First-principles data

HSE06 ΔSCF predicts that an In atom (bonded to 2 O at 2.15 to 2.18 Å and 1 Al at 2.68 Å; 1.3 Å from the defect's centre; 1.1 Å into the amorphous Al2O3 from the interface) at an O vacancy (charge 0; 2.0 Å into the amorphous Al2O3 from the interface) in a stack of amorphous InGaZnO4 with an amorphous Al2O3 overlayer (remark: atoms' shifts narrowly missed their lab check; one small model of the interface; includes a wider rearrangement of the stack; the band offset between the layers probably has the wrong sign; not converged with the cell's size) has an In 3d XPS peak shift toward higher binding energy from the average position inside the amorphous InGaZnO4 before the defect is introduced of 0.14 eV. HSE06 ΔSCF on r2SCAN geometries gives an In atom (with a share of the trapped electrons; neighbours O at 2.08, 2.27 and 2.52 Å; nearest metal Ga at 2.68 Å; 3.38 Å from the defect) at an O vacancy holding one H (charge -1; as H on metal; the missing O was bonded to 2 In, 1 Ga and 1 Zn; nearest metals Zn at 1.9 Å, Ga at 2.0 Å, In at 2.6 Å, In at 2.8 Å and Ga at 3.2 Å) in a-InGaZnO4 (low density, 5.53 g/cc) (remark: not checked against measurements; a learned potential made the glass; metals trap two of the electrons, and in HSE06 such forms are almost never as stable as charge +1; without the cell's charged background, about 0.2 eV higher per unit of positive charge) an In 3d XPS binding energy shift vs. the mean over In atoms in the defect-free film of -0.40 eV. HSE06 ΔSCF on r2SCAN geometries gives an In atom (neighbours O at 2.05, 2.10, 2.10, 2.14 and 2.26 Å; nearest metal In at 3.07 Å; 2.22 Å from the defect) at an O vacancy (charge +2; the missing O was bonded to 3 In and 1 Zn; nearest metals In at 2.2 Å, In at 2.2 Å, In at 2.4 Å, Zn at 2.9 Å and In at 3.6 Å) in amorphous In-Ga-Zn-O (In:Ga:Zn = 2:1:1) (remark: not checked against measurements; a learned potential made the glass; includes a lasting rearrangement of the glass; without the cell's charged background, about 0.2 eV higher per unit of positive charge) an In 3d XPS binding energy shift vs. the mean over In atoms in the defect-free film of 0.51 eV. LAK ΔSCF on r2SCAN geometries gives an In atom (neighbours O at 2.06, 2.10, 2.10, 2.12 and 2.25 Å; nearest metal In at 3.05 Å) in amorphous In-Ga-Zn-O (In:Ga:Zn = 4:1:1) (defect-free, quenched sample 2) (remark: not checked against measurements; a learned potential made the glass) an In 3d XPS binding energy shift vs. the mean over In atoms in the defect-free film of -0.04 eV. HSE06 ΔSCF on r2SCAN geometries gives an In atom (neighbours O at 2.08, 2.11, 2.14, 2.16 and 2.24 Å; nearest metal In at 3.27 Å; 2.74 Å from the defect) at interstitial H (charge +1; as a hydroxyl; nearest metals In at 2.7 Å, In at 2.7 Å, In at 2.7 Å, In at 2.8 Å and In at 2.9 Å) in amorphous-phase In2O3 (remark: not checked against measurements; a learned potential made the glass; without the cell's charged background, about 0.2 eV higher per unit of positive charge) an In 3d XPS binding energy shift vs. the mean over In atoms in the defect-free film of 0.36 eV. r2SCAN ΔSCF gives an In atom (with a share of the trapped electrons; neighbours O at 2.05, 2.08, 2.27, 2.33 and 2.59 Å; nearest metal In at 2.82 Å; 3.59 Å from the defect) at interstitial H (charge -1; as a hydroxyl; nearest metals Zn at 2.2 Å, In at 2.5 Å, In at 2.7 Å, Ga at 3.3 Å and Ga at 3.3 Å) in amorphous In-Ga-Zn oxide (In:Ga:Zn = 3:1:2) (remark: not checked against measurements; a learned potential made the glass; the structure isn't a minimum in HSE06; it may ionize in a larger cell; metals trap two of the electrons, and in HSE06 such forms are almost never as stable as charge +1; includes a lasting rearrangement of the glass; without the cell's charged background, about 0.2 eV higher per unit of positive charge) an In 3d XPS binding energy shift vs. the mean over In atoms in the defect-free film of -0.16 eV. LAK ΔSCF on r2SCAN geometries gives an In atom (with a share of the trapped electrons; neighbours O at 2.22, 2.22, 2.35 and 2.43 Å; nearest metal Zn at 2.69 Å; 1.93 Å from the defect) at an O vacancy holding one H (charge -1; as H on metal; the missing O was bonded to 1 In and 3 Zn; nearest metals In at 1.9 Å, Zn at 1.9 Å, Zn at 2.3 Å, Zn at 2.4 Å and Zn at 3.6 Å) in amorphous In-Zn-O with In:Zn = 1:2 (remark: not checked against measurements; a learned potential made the glass; it may ionize in a larger cell; metals trap two of the electrons, and in HSE06 such forms are almost never as stable as charge +1; without the cell's charged background, about 0.2 eV higher per unit of positive charge) an In 3d XPS binding energy shift vs. the mean over In atoms in the defect-free film of -0.59 eV. r2SCAN ΔSCF gives an In atom (neighbours O at 2.04, 2.08, 2.12, 2.13 and 2.20 Å; nearest metal Zn at 2.86 Å) in amorphous In-Zn-O with In:Zn = 1:5 (defect-free, quenched sample 2) (remark: not checked against measurements; a learned potential made the glass) an In 3d XPS binding energy shift vs. the mean over In atoms in the defect-free film of -0.56 eV. HSE06 ΔSCF on r2SCAN geometries predicts that an In atom (neighbours O at 2.09, 2.10, 2.19, 2.22, 2.32 and 2.62 Å; nearest metal Zn at 2.98 Å; 3.04 Å from the defect) at interstitial H (charge +1; as a hydroxyl; nearest metals In at 2.6 Å, In at 2.6 Å, In at 3.0 Å, Ga at 3.2 Å and In at 3.8 Å) in amorphous In-Ga-Zn-O (In:Ga:Zn = 3:1:1) (remark: not checked against measurements; a learned potential made the glass; without the cell's charged background, about 0.2 eV higher per unit of positive charge) has an In 3d XPS binding energy shift vs. the mean over In atoms in the defect-free film of 0.43 eV. HSE06 ΔSCF on r2SCAN geometries predicts that an In atom (with a share of the trapped electrons; neighbours O at 2.17, 2.22, 2.26 and 2.49 Å; nearest metal Zn at 3.07 Å; 3.99 Å from the defect) at interstitial H (charge -1; as a hydroxyl; nearest metals Zn at 2.2 Å, In at 2.4 Å, Zn at 2.5 Å, In at 2.6 Å and Zn at 2.6 Å) in amorphous In-Zn oxide (In:Zn = 1:3) (remark: not checked against measurements; a learned potential made the glass; it may ionize in a larger cell; metals trap two of the electrons, and in HSE06 such forms are almost never as stable as charge +1; includes a lasting rearrangement of the glass; without the cell's charged background, about 0.2 eV higher per unit of positive charge) has an In 3d XPS binding energy shift vs. the mean over In atoms in the defect-free film of -0.78 eV. HSE06 ΔSCF on r2SCAN geometries predicts that a metal with a share of the trapped electrons at an O vacancy (charge 0) in amorphous In-Ga-Zn-O (In:Ga:Zn = 10:1:1) (remark: not checked against measurements; a learned potential made the glass; most sites may ionize in a larger cell; some sites include a lasting rearrangement of the glass) has an In 3d BE shift vs. the defect-free film's In mean (average of the 9 sites with 5 O as bonded neighbors) of -0.36 eV. LAK ΔSCF on r2SCAN geometries gives an In atom (with a share of the trapped electrons; neighbours O at 2.11, 2.12 and 2.13 Å; nearest metal Ga at 2.59 Å; 3.33 Å from the defect) at interstitial H (charge -1; as a hydroxyl; nearest metals Ga at 2.5 Å, In at 2.6 Å, In at 2.9 Å, Ga at 3.0 Å and In at 3.1 Å) in amorphous In-Ga-O with In:Ga = 3:1 (remark: not checked against measurements; a learned potential made the glass; metals trap two of the electrons, and in HSE06 such forms are almost never as stable as charge +1; without the cell's charged background, about 0.2 eV higher per unit of positive charge) an In 3d XPS binding energy shift vs. the mean over In atoms in the defect-free film of -0.33 eV. LAK ΔSCF on r2SCAN geometries gives an In atom (neighbours O at 2.09, 2.19, 2.22 and 2.29 Å; H at 1.74 Å; nearest metal Zn at 2.92 Å; 1.74 Å from the defect) at interstitial H (charge -1; as H on metal; nearest metals In at 1.7 Å, In at 2.4 Å, In at 3.1 Å, Zn at 3.3 Å and Zn at 3.6 Å) in amorphous In-Ga-Zn-O (In:Ga:Zn = 4:2:3) (remark: not checked against measurements; a learned potential made the glass; usually not the lowest form at this charge; without the cell's charged background, about 0.2 eV higher per unit of positive charge) an In 3d XPS binding energy shift vs. the mean over In atoms in the defect-free film of -0.26 eV. LAK ΔSCF on r2SCAN geometries predicts that an In atom (with a share of the trapped electrons; neighbours O at 2.07, 2.11 and 2.14 Å; H at 2.40 Å; nearest metal In at 2.79 Å; 2.09 Å from the defect) at an O vacancy holding one H (charge -1; as H on metal; the missing O was bonded to 2 In and 2 Zn; nearest metals Zn at 2.0 Å, Zn at 2.1 Å, In at 2.1 Å, In at 2.3 Å and In at 3.7 Å) in amorphous In-Ga-Zn-O (In:Ga:Zn = 5:1:6) (remark: not checked against measurements; a learned potential made the glass; metals trap two of the electrons, and in HSE06 such forms are almost never as stable as charge +1; includes a lasting rearrangement of the glass; without the cell's charged background, about 0.2 eV higher per unit of positive charge) has an In 3d XPS binding energy shift vs. the mean over In atoms in the defect-free film of -0.20 eV. r2SCAN ΔSCF predicts that an In atom (with a share of the trapped electrons; neighbours O at 2.12, 2.14 and 2.16 Å; H at 2.11 Å; nearest metal In at 2.83 Å; 2.11 Å from the defect) at an O vacancy holding one H (charge -1; as H on metal; the missing O was bonded to 2 In and 1 Ga; nearest metals Ga at 1.7 Å, In at 2.3 Å, In at 2.4 Å, Ga at 3.1 Å and In at 3.2 Å) in amorphous In-Ga-O with In:Ga = 1:1 (remark: not checked against measurements; a learned potential made the glass; metals trap two of the electrons, and in HSE06 such forms are almost never as stable as charge +1; without the cell's charged background, about 0.2 eV higher per unit of positive charge) has an In 3d XPS binding energy shift vs. the mean over In atoms in the defect-free film of -0.15 eV. LAK ΔSCF on r2SCAN geometries predicts that a random atom in amorphous In-Ga-Zn-O (In:Ga:Zn = 2:1:3) (defect-free) (remark: not checked against measurements; a learned potential made the glass) has a highest of 4 site-resolved indium 3d binding-energy shifts, with the indium mean in the defect-free film taken as zero of 0.31 eV, an intersite spread in the chemical shift of the In 3d photoelectron binding energy (1σ, 4 sites) of 0.25 eV, a mean O 1s core-level binding-energy shift over 16 sites (relative to the O mean in the defect-free film) of 0.04 eV, a lowest of 16 site-resolved oxygen 1s binding-energy shifts, with the oxygen mean in the defect-free film taken as zero of -1.17 eV, a highest of 16 site-resolved oxygen 1s binding-energy shifts, with the oxygen mean in the defect-free film taken as zero of 0.76 eV and an intersite spread in the chemical shift of the O 1s photoelectron binding energy (1σ, 16 sites) of 0.47 eV. r2SCAN ΔSCF on HSE06 geometries gives an In atom (bonded to 5 O at 2.06 to 2.25 Å; 4.7 Å into the amorphous In3GaZn2O8 from the interface) in a stack of amorphous In3GaZn2O8 with an amorphous HfO2 overlayer (remark: atoms' shifts narrowly missed their lab check; one small model of the interface) an In 3d core-electron binding energy shift (ΔCEBE), with the a-In3GaZn2O8 interior average set to zero of 0.31 eV. HSE06 ΔSCF on r2SCAN geometries predicts that an In atom (neighbours O at 2.01, 2.06, 2.11 and 2.15 Å; nearest metal Ga at 3.27 Å; 3.5 Å from the defect) at interstitial H (charge +1; as a hydroxyl; nearest metals Ga at 2.4 Å, Ga at 2.7 Å, In at 2.8 Å, Ga at 3.1 Å and Ga at 3.4 Å) in amorphous In-Ga-Zn-O (In:Ga:Zn = 3:2:1) (remark: not checked against measurements; a learned potential made the glass; without the cell's charged background, about 0.2 eV higher per unit of positive charge) has an In 3d XPS binding energy shift vs. the mean over In atoms in the defect-free film of 0.72 eV. HSE06 ΔSCF on r2SCAN geometries predicts that an In atom (neighbours O at 2.15, 2.17, 2.19 and 2.24 Å; H at 1.80 Å; nearest metal Zn at 2.96 Å; 1.8 Å from the defect) at interstitial H (charge -1; as H on metal; nearest metals In at 1.8 Å, Zn at 2.3 Å, Zn at 2.7 Å, Zn at 2.9 Å and Zn at 3.0 Å) in amorphous In-Zn-O with In:Zn = 1:1 (remark: not checked against measurements; a learned potential made the glass; usually not the lowest form at this charge; includes a lasting rearrangement of the glass; without the cell's charged background, about 0.2 eV higher per unit of positive charge) has an In 3d XPS binding energy shift vs. the mean over In atoms in the defect-free film of -0.35 eV.